Computed values

According to transition-state theory on optB88-vdW//r2SCAN+rVV10, tricarbonyl(trimethylenemethane)ruthenium adsorbed on bare C54-TiSi2(001) (1.57 nm² cell, gas at 10 Pa) (remark: not checked against measurements; the slab has a lower form) has a log10 of the equilibrium fractional coverage by the intact molecule, ignoring reactions (250 °C) of 0.0.
According to transition-state theory on ωB97M-V//r2SCAN+rVV10, butanal adsorbed on amorphous SiO$_{2}$ film surface with an areal OH density of 4.1/nm² (supercell area 1.45 nm², p$_{gas}$ = 10 Pa) (remark: not checked against measurements; one patch of a glass that a learned potential made; the slab has a lower form) has a log10 of the equilibrium fractional coverage by the intact molecule, ignoring reactions (250 °C) of -3.1.
At the transition-state theory on rev-vdW-DF2//r2SCAN+rVV10 level, MoO2Cl2 adsorbed on a full inhibitor layer of 3-hexyne (bound by hexyne → C6H9* + ½ H2; 3.0 per nm²) on pristine Pt(111) (supercell area 1.67 nm², p$_{gas}$ = 10 Pa) (remark: not checked against measurements; with estimated vibrations) shows a log10 of the equilibrium fractional coverage by the intact molecule, ignoring reactions (400 °C) of -8.6.
At the transition-state theory on rev-vdW-DF2//r2SCAN+rVV10 level, (cyclopentadienyl)tris(dimethylamido)hafnium adsorbed on amorphous Si3N4 with 4.3 F and 4.3 NH per nm² (1.16 nm² cell, gas at 10 Pa) (remark: not checked against measurements; one patch of a glass that a learned potential made; the adsorbed molecule has a nearly broken bond; the slab has a lower form) shows a log10 of the equilibrium fractional coverage by the intact molecule, ignoring reactions (250 °C) of -11.1.
According to transition-state theory on r2SCAN+rVV10, bis(tert-butylimido)bis(dimethylamido)molybdenum adsorbed on a full inhibitor layer of butanal (bound by butanal → C4H7O* + ½ H2; 4.0 per nm²), less one molecule per cell, on pristine W(110) (supercell area 1.48 nm², p$_{gas}$ = 10 Pa) (remark: not checked against measurements; with estimated vibrations) has a log10 of the equilibrium fractional coverage by the intact molecule, ignoring reactions (250 °C) of -6.1.
At the transition-state theory on rev-vdW-DF2//r2SCAN+rVV10 level, tetrakis(dimethylamido)hafnium adsorbed on a full inhibitor layer of bis(dimethylamino)dimethylsilane (bound by SiMe2(NMe2)2 → SiC4H12N* + C2H6N*; 1.1 per nm²) on bare TiN(100) (1.78 nm² cell, gas at 10 Pa) (remark: not checked against measurements; with estimated vibrations) shows a log10 of the equilibrium fractional coverage by the intact molecule, ignoring reactions (250 °C) of -9.5.
According to transition-state theory on optB88-vdW//r2SCAN+rVV10, tricarbonyl(trimethylenemethane)ruthenium adsorbed on a full inhibitor layer of trimethylamine (bound by NMe3 → C3H8N* + ½ H2; 3.2 per nm²), less one molecule per cell, on pristine Ru(0001) (supercell area 1.57 nm², p$_{gas}$ = 10 Pa) (remark: not checked against measurements; it binds more strongly between the inhibitors; with estimated vibrations) has a log10 of the equilibrium fractional coverage by the intact molecule, ignoring reactions (250 °C) of -5.9.
According to transition-state theory on rev-vdW-DF2//r2SCAN+rVV10, H2 adsorbed on a full inhibitor layer of trimethoxy(propyl)silane (bound by Si(nPr)(OMe)3 + H* → SiC5H13O2* + CH4O; 1.6 per nm²) on amorphous Ta$_{2}$O$_{5}$ film surface with an areal OH density of 4.7/nm² (supercell area 1.27 nm², p$_{gas}$ = 10 Pa) (remark: r2SCAN+rVV10 missed its lab check on layers' densities and losses; one patch of a glass that a learned potential made; the slab has a lower form) has a log10 of the equilibrium fractional coverage by the intact molecule, ignoring reactions (250 °C) of -8.6.
According to transition-state theory on r2SCAN+rVV10, HfCl4 adsorbed on a full inhibitor layer of hexafluoroacetylacetone (enol) (bound by Hhfac → C5HO2F6* + ½ H2; 2.7 per nm²) on pristine Cu(111) (supercell area 1.48 nm², p$_{gas}$ = 10 Pa) (remark: not checked against measurements; with estimated vibrations) has a log10 of the equilibrium fractional coverage by the intact molecule, ignoring reactions (250 °C) of -9.1.
According to transition-state theory on optB88-vdW//r2SCAN+rVV10, HfCl4 adsorbed on a full inhibitor layer of 3-hexyne (bound by hexyne + H* → C6H11*; 2.7 per nm²), less one molecule per cell, on amorphous TiO$_{2}$ film surface with an areal OH density of 4.1/nm² (supercell area 1.46 nm², p$_{gas}$ = 10 Pa) (remark: not checked against measurements; one patch of a glass that a learned potential made; with estimated vibrations) has a log10 of the equilibrium fractional coverage by the intact molecule, ignoring reactions (250 °C) of 0.0.
At the transition-state theory on optB88-vdW//r2SCAN+rVV10 level, MoCl5 adsorbed on a full inhibitor layer of dichlorodimethylsilane (bound by SiMe2Cl2 + H* → SiC2H6Cl* + HCl; 3.6 per nm²) on amorphous Al$_{2}$O$_{3}$ film surface with an areal OH density of 7.2/nm² (supercell area 1.11 nm², p$_{gas}$ = 10 Pa) (remark: not checked against measurements; one patch of a glass that a learned potential made; the slab has a lower form; with estimated vibrations) shows a log10 of the equilibrium fractional coverage by the intact molecule, ignoring reactions (400 °C) of -8.6.
According to transition-state theory on r2SCAN+rVV10, Mo(CO)6 adsorbed on a full inhibitor layer of trimethoxy(propyl)silane (bound by Si(nPr)(OMe)3 → SiC5H13O2* + CH2O* + ½ H2; 2.0 per nm²) on pristine Mo(110) (supercell area 1.54 nm², p$_{gas}$ = 10 Pa) (remark: not checked against measurements; with estimated vibrations) has a log10 of the equilibrium fractional coverage by the intact molecule, ignoring reactions (250 °C) of -8.0.
According to transition-state theory on rev-vdW-DF2//r2SCAN+rVV10, H2O adsorbed on a full inhibitor layer of acetylacetone (enol) (bound by Hacac + OH* → C5H7O2* + H2O; 3.3 per nm²) on amorphous HfO$_{2}$ film surface with an areal OH density of 6.7/nm² (supercell area 1.19 nm², p$_{gas}$ = 10 Pa) (remark: r2SCAN+rVV10 missed its lab check on layers' densities and losses; one patch of a glass that a learned potential made) has a log10 of the equilibrium fractional coverage by the intact molecule, ignoring reactions (250 °C) of -4.7.
According to transition-state theory on optB88-vdW//r2SCAN+rVV10, bis(tert-butylimido)bis(dimethylamido)molybdenum adsorbed on hydroxylated monoclinic ZrO2(-111), with 4.5 bridging OH per nm² (1.33 nm² cell, gas at 10 Pa) (remark: not checked against measurements; includes a rearrangement of the surface) has a log10 of the equilibrium fractional coverage by the intact molecule, ignoring reactions (250 °C) of -1.5.
At the transition-state theory on r2SCAN+rVV10 level, Si2H6 adsorbed on Si(100)-(2×1), with one H on each dimer atom (1.18 nm² cell, gas at 10 Pa) (remark: not checked against measurements) shows a log10 of the equilibrium fractional coverage by the intact molecule, ignoring reactions (250 °C) of -8.9.
According to transition-state theory on r2SCAN+rVV10, SiH2Cl2 adsorbed on bare (100)-oriented Ge surface reconstructed into a p(2×2) pattern of tilted dimers (supercell area 1.28 nm², p$_{gas}$ = 10 Pa) has a log10 of the equilibrium fractional coverage by the intact molecule, ignoring reactions (250 °C) of -7.7.